Simulation summary

Compound, Space group, System, Method, Remark, Result
ZnCl2/Cu(111), -, -, rev-vdW-DF2, "this method missed its lab check on binding energies; some starts fell apart, so it may be short-lived", "G_ads (harmonic), 10 Pa, 200 °C -0.15 eV; G_ads (harmonic), 10 Pa, 300 °C 0.08 eV; G_ads (harmonic), 10 Pa, 400 °C 0.30 eV"
"amorphous multicomponent oxide with In, Ga and Zn cations in a mole ratio of 1:2:1", -, "O vacancy (charge +1; the missing O was bonded to 2 Ga and 1 Zn; nearest metals Ga at 1.7 Å, Zn at 2.0 Å, Ga at 2.6 Å, Zn at 3.4 Å and Ga at 3.5 Å)", LAK on r2SCAN geometries, not checked against measurements; a learned potential made the glass; this form is never the stable one in HSE06, "standard deviation of the complete electron paramagnetic resonance line shape from hyperfine coupling to indium, gallium and hydrogen nuclei 140.0 mT; residual In, Ga and H hyperfine-induced ESR width without the dominant nucleus (SD of the full spectrum about its centre) 6.3 mT; fractional spin participation ratio in a supercell of approximately 170 atoms 0.024"
Ge(111) surface with each topmost Ge atom bonded to one H atom, -, "etch step (*Ge)3GeH + HBr(g) → (*Ge)3GeBr + H2(g) (HBr replacing H), 1.25 nm² cell", RPBE//r2SCAN+rVV10, r2SCAN+rVV10 missed its lab check on barriers, "energy barrier from the adsorbed reactants to the transition state 1.17 eV; transition-state energy relative to the separated reactants 1.23 eV; reverse barrier from the adsorbed products 1.93 eV; maximum energy increase from any state to any later state along the reaction path, counting desorption 1.23 eV"
"(10-10)-oriented β-phase Si3N4, starting from a bare surface, with 9.1 adsorbed Cl per square nanometer", -, "reaction 1/2 Cl2(g) → Cl(surface), 1.32 nm² cell", rev-vdW-DF2//r2SCAN+rVV10, "not checked against measurements; a rebuilt layer, which a real surface needn't reach", mean energy change of the reaction on going from zero to this coverage -1.59 eV; mean differential reaction energy over the coverage step from 6.0 per nm² to this coverage -0.52 eV
low-density a-InGaZnO4 (ρ = 5.53 g/cm³), -, "Zn atom (neighbours O at 1.87, 2.02, 2.08 and 2.20 Å; H at 1.69 Å; nearest metal In at 2.90 Å; 1.69 Å from the defect) at interstitial H (charge 0; as H on metal; nearest metals Zn at 1.7 Å, In at 2.4 Å, Zn at 2.7 Å, Zn at 3.0 Å and Zn at 3.8 Å)", DFT (r2SCAN), a learned potential made the glass; the structure isn't a minimum in HSE06; this form is never the stable one in HSE06, atomic s spin population ρ_s in the PAW sphere -0.013 electrons; n_p↑ − n_p↓ within the atomic PAW sphere 0.013 electrons; local d spin magnetization in the PAW sphere 0.094 electrons
*CH2CHCHCH → *CH2CHCHC + *H over Ru(10-11), -, -, harmonic transition-state theory on optB88-vdW//rev-vdW-DF2, the same calculation in rev-vdW-DF2 missed its lab check on barriers, "log10 of the forward rate constant in s⁻¹ at 200 °C 11.2; log10 of the forward rate constant in s⁻¹ at 300 °C 11.5; log10 of the forward rate constant in s⁻¹ at 400 °C 11.7; log10 of the reverse rate constant in s⁻¹ at 300 °C, per site at unit coverages 5.8"
Co(CO)(NO)* on Si-terminated CoSi2(111), -, -, RPBE//rev-vdW-DF2, the same calculation in rev-vdW-DF2 missed its lab check, "ΔE_f (vs. Co(s), CH4(g), H2O(g), NH3(g), H2(g)) 3.93 eV"
gaseous AsH2(OtBu)⁻, -, "doublet, anion of: (tert-butoxy)arsine", ωB97X-D3(BJ), the ion is at best metastable, Hirshfeld charge on As -0.23 e; net Hirshfeld charge on each monatomic H ligand of the central As -0.06 e; Hirshfeld charge on the tert-butoxide ligand -0.65 e; Hirshfeld spin population on the As atom 0.69; Hirshfeld spin population per terminal H on the central As 0.02; OtBu Hirshfeld spin population 0.26
bare W(110), -, "HfCl4 adsorbed on a full inhibitor layer of butanal (bound by butanal → C4H7O* + ½ H2; 4.0 per nm²), less one molecule per cell,, 1.48 nm² cell", rev-vdW-DF2//r2SCAN+rVV10, not checked against measurements, "adsorption energy for molecular (undissociated) adsorption, negative if favorable -1.97 eV"
GeO2 (amorphous), -, "reaction Ge-O + HF → Ge-F + H-O of one molecule with one Ge-O bond, at one 1.77 Å bond picked for a low product, with the attacked Ge bonded to 4 O, and the leaving O to 2 Ge at an angle of 114° to the bond", PBE0-D3(BJ) on r2SCAN+rVV10 geometries, the same calculation in r2SCAN+rVV10 missed its lab check on reaction energies; a learned potential made the glass, "energy change on reaction, starting from the free gas and the gas-free glass (negative when favoured) -0.83 eV"
a free-standing (101) film of 8 cation layers cut from polar orthorhombic (Pca21) HfO2, -, "polar axis c, with 1 × (O replaced by N on the positive face and H⁺ added on the negative face) per 36 Å² cell", r2SCAN+rVV10, not checked against measurements, mean Bader charge of the cations in cation layer 1 from the face the polarization points toward 2.52 e; mean Bader charge of the cations in cation layer 2 from the face the polarization points toward 2.60 e; mean Bader charge of the cations in cation layer 3 from the face the polarization points toward 2.64 e; mean Bader charge of the cations in cation layer 4 from the face the polarization points toward 2.66 e; mean Bader charge of the cations in cation layer 5 from the face the polarization points toward 2.66 e; mean Bader charge of the cations in cation layer 6 from the face the polarization points toward 2.66 e
first transition state in the aqueous cleavage of the Si-O bond of SiH(OH)2-OSiH3 (a cluster model of hydrogen silsesquioxane) by F⁻, -, "3 further explicit waters, etchant at 1 mol/L, associative path; at this point: Si-F forms", ωB97M-V/SMD//B3LYP-D4, -, Wiberg bond order (WBO) of the silicon–oxygen bond to the leaving group 0.64; IAO-derived charge of the silicon center 1.66 e; leaving-oxygen IAO charge -1.04 e; Si-F Wiberg bond order (forming bond) 0.19
an O vacancy near the interface of amorphous HfO2 on amorphous InGaZn4O7, -, "1.0 Å into the amorphous HfO2 from interface 1, at a site bonded to 2 Hf + 1 Zn, Fermi level at the VBM of amorphous InGaZn4O7, against O2 molecules", hybrid DFT (HSE06), one site in one model; the defect moves or rebonds away from this site; not converged with the cell's size; a lower structure may be missing; not checked against measurements, formation energy for a defect charge of +2 -2.59 eV
a-In-Ga-O (cation ratio In:Ga = 1:1), -, "O atom (bonded to 2 In and 1 Ga; 3.66 Å from the defect) at interstitial H (charge +1; as a hydroxyl; nearest metals In at 2.6 Å, In at 2.7 Å, Ga at 2.8 Å, In at 2.8 Å and Ga at 2.9 Å)", HSE06 on r2SCAN geometries, such values missed their lab check; a learned potential made the glass, C_Q (e²qQ/h) of ¹⁷O 5.91 MHz
a-Al2O3 with a surface OH coverage of 7.2 per nm², -, "reaction [C3H7O]* + MoO2Cl2 → Cl* + [C3H7O]MoO2Cl at a full inhibitor layer of isopropanol (bound by iPrOH + OH* → C3H7O* + H2O; 3.6 per nm²), 1.11 nm² cell, gas at 10 Pa", transition-state theory on rev-vdW-DF2//r2SCAN+rVV10, "not checked against measurements; from a constrained structure, not a true saddle; one patch of a glass that a learned potential made; the constraint may raise the top; the slab has a lower form; the true top may be higher; with estimated vibrations", log10[k(400 °C)/s⁻¹] for the adsorbed precursor state reacting 8.6
"amorphous multicomponent oxide with In, Ga and Zn cations in a mole ratio of 10:1:1", -, "O atom (neighbours In at 2.11 Å (which has 4 O), In at 2.18 Å (6 O), In at 2.24 Å (6 O), In at 2.49 Å (7 O); 3.71 Å from the defect) at an O vacancy (charge +1; the missing O was bonded to 4 In; nearest metals In at 2.2 Å, In at 2.3 Å, In at 2.4 Å and In at 2.7 Å)", LAK on r2SCAN geometries, a learned potential made the glass; it may ionize in a larger cell; this form is never the stable one in HSE06, atomic s spin population ρ_s in the PAW sphere 0.003 electrons; n_p↑ − n_p↓ within the atomic PAW sphere 0.036 electrons
amorphous SiO2 surface at a coverage of 4.1 OH per nm², -, "O atom (in C3H6O; bonded to C, and to Si of the surface; accepting an H bond from O) of reacted acetone (inserted into a surface Si-O bond), coverage 0.69 per nm²", r2SCAN ΔSCF on r2SCAN+rVV10 geometries, "its lab check passed, but had no case like this; one small patch, and a learned potential made the glass; the surface is metastable, as it has a lower form; other products may be lower", "O 1s BE (vs. E_vac of the adsorbate-free surface, one-point calibration to experiment) 538.41 eV; binding energy offset of the oxygen 1s photoemission peak from the substrate's own peak 0.21 eV; initial-state term of ΔE_B(O 1s) relative to the substrate line 0.40 eV; O 1s core-level shift from the substrate line (final-state part only) -0.19 eV"
beta-Ga2O3, -, interstitial molybdenum atom, r2SCAN with HSE06 band edges, a lower state may be missing; an unsure finite-size correction; such peaks were too low in GaN, vertical emission energy for radiative electron capture by the +5 state 1.87 eV
amorphous Ta2O5 with 4.7 OH per nm², -, "reaction [C2H3O2]H* + HfCl4 → [C2H3O2]HfCl3* + HCl at a full inhibitor layer of acetic acid (bound by AcOH + OH* → C2H3O2* + H2O; 3.9 per nm²), 1.27 nm² cell, gas at 10 Pa", transition-state theory on rev-vdW-DF2//r2SCAN+rVV10, not checked against measurements; an unconfirmed saddle; one patch of a glass that a learned potential made; the slab has a lower form; with estimated vibrations, "log₁₀ of the net reaction rate per surface site (s⁻¹) at 150 °C, side reactions ignored -1.9; log₁₀ of the net reaction rate per surface site (s⁻¹) at 250 °C, side reactions ignored 0.9; log₁₀ of the net reaction rate per surface site (s⁻¹) at 350 °C, side reactions ignored 2.3"
gas-phase reaction CH3CH2SH + Si(NH2)4 → NH3 + Si(NH2)3(SCH2CH3), -, second reactant: a molecular model of an amino group; surface modeled: silicon nitride, ωB97X-D3(BJ), -, "reacting H-S bond length in reactant 1 1.34 Å; Mayer bond index for the H-S bond that reacts in the first reactant 0.97; second reactant's reacting Si–N bond length 1.72 Å; second-reactant Mayer bond order for the Si–N bond that undergoes reaction 1.18; q(Si) (Hirshfeld, second reactant) 0.46 e"
oxygen-deficient Pb-doped rutile TiO2 (2 Ti-site Pb and 2 O vacancies in 8 f.u.), -, "lowest arrangement found, stress-free, space group Cm", r2SCAN+rVV10, not checked against measurements; the rutile cell is probably only metastable; the rutile cell is partly reconstructed, ECoN(Pb) 4.4; largest deviation of Pb from its ideal lattice site 1.42 Å; largest deviation of O from its ideal lattice site 0.19 Å
zinc-blende GaSb, F-43m, zirconium substitutional on gallium, r2SCAN+rVV10 with HSE06 band edges, this method missed its lab check, highest thermodynamically stable charge state 1 e; lowest stable net charge -1 e
pristine Pt(111), -, "tetrakis(dimethylamido)hafnium adsorbed on a full inhibitor layer of ethanol (bound by EtOH → C2H5O* + ½ H2; 4.2 per nm²), 1.67 nm² cell, gas at 10 Pa", transition-state theory on rev-vdW-DF2//r2SCAN+rVV10, not checked against measurements; the reference layer relaxed to a lower form; with estimated vibrations, "log10 θ_eq of the intact molecule at 250 °C, neglecting reactions -15.8"
gas-phase reaction SiCl3(NCO) → SiCl3 + NCO, -, -, r2SCAN-D4//PBE0-D3(BJ), not checked against measurements, ΔH_diss(298 K) of the bond 469.4 kJ/mol